Simulation summary

[DFT-LDA] CdSeMoO6, isolated sheet, +0.5% biaxial strain in its plane: theoretical electronic band gap = 3.12 eV